{"formula": "V_O defect in the interface region of GeO2 on Ge(111)", "case": "2-coordinated site (all Ge) in amorphous GeO2, 1.4 Å away from interface 1", "xc": "r2SCAN meta-GGA", "remark": "one site in one model; one charge is only metastable; the same calculation in HSE06 missed its lab check", "E(+2/0) − E_V, with E_V of Ge [eV]": -1.05}